Simulation summary

TaTi (space group Cmmm, #65) was studied in SevenNet-0 (machine-learned potential), where its cell volume per atom equals 17.7 Å^3/atom.
Fe₂Li₃Si₂O₈ (space group Pc, #7) was studied in PBE+U, where its formation energy per atom equals -2.53 eV per atom.